Simulation summary

gas-phase GaFBr2 fragmenting into GaBr2 and atomic fluorine by PBE0-D3(BJ)//ωB97X-D3(BJ) (remark: not checked against measurements) → dissociation energy at 0 K 4.93 eV
gas-phase InHFCl fragmenting into InHF and atomic chlorine by ωB97M-V//ωB97X-D3(BJ) (remark: not checked against measurements) → dissociation energy at 0 K 3.93 eV
gas-phase ZrF2Cl2 fragmenting into ZrF2Cl and atomic chlorine by ωB97M-V//ωB97X-D3(BJ) (remark: not checked against measurements) → dissociation energy at 0 K 4.99 eV
gas-phase MnCl(CO) fragmenting into Mn(CO) and atomic chlorine by ωB97M-V//ωB97X-D3(BJ) (remark: not checked against measurements; a ligand is only loosely held, with no true bond) → dissociation energy at 0 K 3.92 eV
gas-phase Ni(O)H fragmenting into NiO and atomic hydrogen by r²SCAN-D4//ωB97X-D3(BJ) (remark: not checked against measurements; a ground state's spin is unsure) → dissociation energy at 0 K 2.05 eV
gas-phase dissociation Ru(allyl)I(CO)3 → Ru(allyl)(CO)3 + I by ωB97M-V//ωB97X-D3(BJ) (remark: not checked against measurements) → dissociation energy at 0 K 2.40 eV
gas-phase dissociation TiCl2(NMe2)2 → TiCl(NMe2)2 + Cl by PBE0-D3(BJ)//ωB97X-D3(BJ) (remark: not checked against measurements) → dissociation energy at 0 K 4.47 eV
gas-phase WO2S fragmenting into WO2 and atomic sulfur by B2GP-PLYP-D3(BJ)//ωB97X-D3(BJ) (remark: not checked against measurements) → dissociation energy at 0 K 4.65 eV